According to MS2, Na2InSbI3Br3 [P1, triclinic] (remark: doubtful: it includes the strain energy of another functional's geometry) has an energy of mixing ΔE_mix (reference states: Na2InSbI6 and Na2InSbBr6, both in space group R3) of 11.02 meV/atom.